Simulation summary

* rutile SnO2, Au_Sn, charge 0, spin 1/2, about C2h symmetry, nucleus: O with 1 Au at 2.02 Å and 2 Sn at 2.09 Å, 2.02 Å from the atom with the most spin, mean of 2 alike: hybrid DFT (HSE06) principal ¹⁷O hyperfine value (smallest in size) -12.6 MHz, principal ¹⁷O hyperfine value (middle in size) -13.0 MHz, principal ¹⁷O hyperfine value (largest in size) -24.9 MHz, core-polarization part of the isotropic ¹⁷O hyperfine coupling 2.74 MHz
* Al7 In1 N8 (space group Cm), B_In, an ordered alloy, with the pure elements as reservoirs: hybrid DFT (HSE06) (remark: not checked against measurements) formation energy with Fermi level at valence band top (charge +1) -2.03 eV
* initially unpassivated aluminum (100) surface with bromine adsorbed to an areal density of 9.4 atoms/nm², removal of one surface atom as AlBr(g), 1.27 nm² cell: RPBE//r2SCAN+rVV10 (remark: not checked against measurements; a rebuilt layer, which a real surface needn't reach; an upper bound) removal energy (at the easiest site found, with any ligands taken from the surface) 1.39 eV
* gas-phase dissociative electron attachment e⁻ + Mo(CO)5(SMe2) → Mo(CO)4(SMe2)⁻ + CO: r2SCAN-D4//ωB97X-D3(BJ) (remark: not checked against measurements) thermochemical threshold energy at 0 K 0.23 eV
* Al1 N1, Ni_Al, charge -2, 1 unpaired electron, no free-carrier scattering, 1e20 defects/cm³: HSE06 (partly with r2SCAN force constants) + T-matrix and Boltzmann transport (remark: the same calculation in r2SCAN missed its lab check on dopants that give free carriers; leaves out scattering by the defect's spin or reorientation; rough, as an atom is too loosely held to be harmonic) mean phonon-defect scattering rate from the mass change alone (2 THz) 0.18 ns⁻¹, mean phonon-defect scattering rate from the mass change alone (3 THz) 1.1 ns⁻¹, mean phonon-defect scattering rate from the mass change alone (4 THz) 4.9 ns⁻¹, mean phonon-defect scattering rate from the mass change alone (6 THz) 72 ns⁻¹, mean phonon-defect scattering rate from the mass change alone (8 THz) 54 ns⁻¹, mean phonon-defect scattering rate from the mass change alone (12 THz) 44 ns⁻¹
* non-defective Si-O bond near the SiO2-on-Si0.5Ge0.5(001) interface (Si0.5Ge0.5 strained to Si), 0.6 Å into the Si0.5Ge0.5 from interface 1, total charge 0, reaction: Si-O + HF → Si-F + H-O: DFT (r2SCAN) (remark: one path at one site in one model; not checked against measurements) energy of the initial state relative to the neutral site alone and HF in the gas -0.02 eV, energy of the transition state relative to the neutral site alone and HF in the gas 1.00 eV, energy of the final state relative to the neutral site alone and HF in the gas 0.58 eV
* dissociation of adsorbed Pt(CO) into adsorbed Pt and adsorbed CO on Si-terminated PtSi(011) (axes b < a < c) precovered with 15.8 Si atoms/nm², 1.58 nm² cell: rev-vdW-DF2 (remark: the search may have missed a lower arrangement of the layer) Pt-C distance in the transition state (breaking bond) 2.70 Å, magnitude of the transition state's imaginary frequency (rigid slab) 68 cm-1, net Bader charge on the adsorbate in the transition state -1.19 e, zero-point correction to the forward barrier -0.06 eV
* monolayer CuYP2Se6 in the CuInP2S6 structure, in a form with the mobile ion in the middle plane, moved towards the other metal, on the polar form's lattice: DFT (LDA) (remark: not checked against measurements) energy relative to the polar form -8.1 meV per 10-atom cell
* aniline adsorbed on bare α-Al2O3(1-102), coverage 0.82 per nm², intact: rev-vdW-DF2//r2SCAN+rVV10 adsorption energy (negative if bound) -1.77 eV
* wurtzite GaN (space group P63mc), Al on Ga's site next to a vacancy of Ga, charge -3, C1 symmetry, local vibrational mode: the 3rd highest of 5 found about its light atoms, in a phonon gap: RPBE at r2SCAN's lattice (remark: its lab check passed, but had no case like this) harmonic wavenumber 458 cm-1
* isolated slab with 6 metal-atom layers built from bulk ferroelectric Pca21 ZrO2 in the (100) orientation, polar axis c, 1×2 cell, bare, doped with 1 Ba for Zr and 1 O vacancy per 51 Å² cell, dopants in the outermost cation layer: r2SCAN+rVV10 (remark: not checked against measurements; the doped film is only metastable) mean effective coordination number of Ba 4.3, mean bond length of Ba 2.620 Å, mean Bader charge of Ba 1.61 e, shortest distance from Ba to O vacancy 1.98 Å, mean change in the bond vectors far from the dopants 0.02 Å
* the aqueous conversion of [Ta(C2O4)2(OH)2(H2O)]⁻ (pentagonal bipyramidal, singlet, ligand bound by 4 carboxyl O) to [Ta(C2O4)2(OH)2]⁻ (octahedral, singlet, ligand bound by 4 carboxyl O), balanced by liquid water; ligand, in any protonation state: oxalate: ωB97M-V/SMD//B3LYP-D4 with no outer waters (remark: not checked against measurements) standard Gibbs energy change at 25 °C -12.0 kJ/mol
* Ir(hfac)(CO)2* → Ir(CF3C(O)CC(CF3)O)(CO)2* + H* on Ir(211) + 2.2 B/nm², 1.82 nm² cell, hfac: hexafluoroacetylacetonate: rev-vdW-DF2 (remark: this method missed its lab check on clean surfaces' barriers; it binds differently on the clean surface) energy of the transition state less that on the clean surface, both relative to the gas 0.41 eV
* amorphous InGaZnO_x (In/Ga/Zn molar ratio 2/3/1), Ga atom (with a share of the trapped electrons; neighbours O at 1.87, 1.88 and 1.97 Å; nearest metal In at 2.67 Å; 1.79 Å from the defect) at an O vacancy holding one H (charge -1; as H on metal; the missing O was bonded to 1 In and 2 Ga; nearest metals In at 1.8 Å, Ga at 1.8 Å, Ga at 2.4 Å, Zn at 2.8 Å and In at 2.9 Å): LAK on r2SCAN geometries (remark: such values missed their lab check; a learned potential made the glass; metals trap two of the electrons, and in HSE06 such forms are almost never as stable as charge +1) quadrupole coupling C_Q of ⁷¹Ga 19.1 MHz, field-gradient asymmetry η 0.52
* CHCCHC* dissociation to CCHCC* + H* on the RuAl(110) surface exposing both Al and Ru: optB88-vdW//rev-vdW-DF2 (remark: not checked against measurements) reaction energy (each species adsorbed separately) 0.05 eV
* reaction MoH2Cp2* → MoHCp2* + H* on Mo(111): rev-vdW-DF2 (remark: this method missed its lab check; it probably has a faster way to split; the top lies below the separated reactants or products) energy of the transition state relative to the gas-phase reactant -5.23 eV
* hydroxyl-covered monoclinic HfO2(-111) with OH densities of 2.3 nm⁻² (terminal) and 2.3 nm⁻² (bridging), O atom (in C10H14IrO4; bonded to C and Ir; one of 3 alike) of the adsorbed product of the step O-H* + Ir(acac)3 → O-Ir(acac)2* + Hacac, coverage 0.76 per nm²: HSE06 ΔSCF on r2SCAN+rVV10 geometries (remark: its lab check passed, but had no case like this; the product may have lower forms) core-level O 1s binding energy (from the vacuum level of the adsorbate-free surface, calibrated to one measured line) 537.25 eV, core-level O 1s binding-energy shift (relative to the substrate's own line) 2.06 eV
* reaction Hf(CH3)2Cp2* → Hf(CH3)Cp2* + CH3* on Hf/N-terminated HfN(100): r2SCAN+rVV10//rev-vdW-DF2 (remark: this method puts whole depositions too far uphill; an adsorbed state has a lower form, perhaps behind a barrier) reaction energy (each species adsorbed separately) -1.09 eV
* reaction Co(iPr-amd)2* → Co(iPr-amd)* + iPr-amd* on Co/Si-terminated CoSi(100) precovered with 10.2 H per nm², 1.56 nm² cell, iPr-amd: N,N'-diisopropylacetamidinate: optB88-vdW//rev-vdW-DF2 (remark: the same calculation in rev-vdW-DF2 missed its lab check on clean surfaces' barriers; only an estimate, as no saddle converged) energy of the transition state relative to the gas-phase reactant -2.38 eV
* bare NiAl(110), C atom (in a molecule with no bond to the surface; bonded to H, 2 C and Ru; one of 8 alike) of intact adsorbed Ru(EtCp)2, coverage 1.08 per nm²: PBEsol ΔSCF on r2SCAN+rVV10 geometries (remark: not checked against measurements; the hole is probably overscreened in this small cell) core-level C 1s binding-energy shift (relative to C bonded to H, 2 C and Ru in gaseous Ru(EtCp)2, a mean over 8 such atoms, after adding the adsorbate-free surface's work function) -0.82 eV
* CH2 on Cl-precovered Ru(0001) (5.9 Cl/nm²), 1.02 nm² cell: rev-vdW-DF2 net Bader charge on the adsorbate -0.38 e, work function change on adsorption -0.10 eV, highest harmonic wavenumber of the adsorbate 2958 cm-1
* bare (010) surface of NiSi (space group Pnma, b < a and b < c), surface Ni atom (bonded to 4 Si, and to Hf of the adsorbate; 0.1 Å below the adsorbate-free surface's top heavy atom) beside intact adsorbed Hf(NMe2)4, coverage 0.44 per nm²: RPBE ΔSCF on r2SCAN+rVV10 geometries (remark: its lab check passed, but had no case like this; the thin slab distorts; the surface is metastable, as it has a lower form; partly dissociated, with a bond stretched by over 18%; its calibration, in a metal, may not carry over) core-level Ni 2p3/2 binding energy (from the Fermi level, calibrated to one measured line) 853.04 eV
* Mo(C6H6)2(NH3)* → Mo(C6H6)2* + NH3* on the Mo/N-terminated β-Mo2N(001) surface: optB88-vdW//rev-vdW-DF2 (remark: this method puts whole depositions too far uphill; an adsorbate's ring lies on the surface, and has nearly left its metal; an adsorbed state has a lower form, perhaps behind a barrier; the program warned about an electronic state) reaction energy (each species adsorbed separately) 2.17 eV
* amorphous InGaZnO_x (In/Ga/Zn molar ratio 2/1/2), Zn atom (bonded to 4 O; 3.55 Å from the defect) at an O vacancy holding two H (charge +2; as one H on metal and a hydroxyl; the missing O was bonded to 3 In and 1 Zn; nearest metals Zn at 1.9 Å, In at 2.1 Å, In at 2.2 Å, Ga at 3.7 Å and In at 3.8 Å): HSE06 on r2SCAN geometries (remark: such values missed their lab check; a learned potential made the glass; the sign means little, as η is near 1) quadrupole coupling C_Q of ⁶⁷Zn -19.6 MHz
* Al(CH3CH(CH2)CH3)2(hfac) adsorbed on Al/Cu-terminated θ-CuAl2(101), hfac: hexafluoroacetylacetonate: RPBE//rev-vdW-DF2 (remark: the same calculation in rev-vdW-DF2 missed its lab check; the surface itself rearranges) adsorption energy (negative if bound) 0.45 eV, formation energy (against Al(s), CH4(g), H2O(g), HF(g) and H2(g)) 16.68 eV
* amorphous gallium-zinc oxide (1:1 Ga:Zn), Ga atom (bonded to 4 O; 3.91 Å from the defect) at an O vacancy holding two H (charge 0; as two H on metals; the missing O was bonded to 2 Ga and 1 Zn; nearest metals Ga at 1.7 Å, Ga at 2.9 Å, Ga at 3.1 Å, Zn at 3.6 Å and Ga at 3.7 Å): HSE06 on r2SCAN geometries (remark: such values missed their lab check; a learned potential made the glass; includes a lasting rearrangement of the glass) quadrupole coupling C_Q of ⁷¹Ga -12.6 MHz
* VOCl3(g) + (CH3)2NNH2(g) → VO(CH3N(CH3)NH)Cl2(g) + HCl(g): ωB97M-V//ωB97X-D3(BJ) (remark: this method missed its lab check on activation energies) activation enthalpy at 298 K (from separated reactants, singlet path) -13.2 kJ/mol
* reaction Zr(CH3C(CH2)CH3)CpCl2* → ZrCpCl2* + CH3C(CH2)CH3* on Al-terminated D023-ZrAl3(110): rev-vdW-DF2 Zr-C distance in the transition state (breaking bond) 3.82 Å, magnitude of the transition state's imaginary frequency (rigid slab) 36 cm-1, net Bader charge on the adsorbate in the transition state -1.86 e, zero-point correction to the forward barrier -0.01 eV
* NiCl2 on NiSi2(111) with Si termination and an I precoverage of 6.1 per nm², 1.15 nm² cell: RPBE//rev-vdW-DF2 (remark: the same calculation in rev-vdW-DF2 missed its lab check on clean surfaces; a bond is so stretched that an adsorbate may be little more than its pieces; it may split as it lands) change in adsorption energy from the clean surface (positive if weaker) 0.73 eV
* vapor-phase conversion of Ni(CH2CHCH2)2 and SiCl(CH3)3 into Ni(CH2CHCH2)Cl and Si(CH2CHCH2)(CH3)3 by exchange of ligands: ωB97M-V//ωB97X-D3(BJ) (remark: not checked against measurements) activation enthalpy at 298 K (from separated reactants, singlet path) 113.2 kJ/mol
* glassy As2Se3, reaction Se-Se + H2 → Se-H + H-Se of one molecule with one Se-Se bond, mean over 3 typical bonds: rev-vdW-DF2 on r2SCAN+rVV10 geometries (remark: barely checked against measurements; a learned potential made the glass; probably about 0.2 eV too low, to judge by coupled cluster on molecules; many such bonds gave no path) transition-state energy (relative to the free gas and the empty glass) 1.39 eV, activation barrier (from the molecule's lowest state beside the bond) 0.99 eV
* V_N–2H complex near the Si3N4/Si(001) interface, 0.3 Å into the amorphous Si3N4 from interface 1: hybrid DFT (HSE06) (remark: one site in one model; a nearby site is lower; a lower state of another sort isn't counted; not checked against measurements) binding energy (positive if bound) relative to 2 separate atoms of interstitial H 4.3 Å into the amorphous Si3N4 (Fermi level at the VBM of Si) 2.56 eV